Calculated properties

[linear response in r²SCAN] Mg₃ZrN (#156): λep = 0.21
[PBEsol] Ac₃InN (#221): magnetic moment per atom = 0.0 μB/atom
[r2SCAN] Li₃Pd₂H₅ (#71): magnetic moment per atom = 0.0 μB/atom
[r2SCAN] HfZr₂N₃ (#166): atomic volume = 12 Å3/atom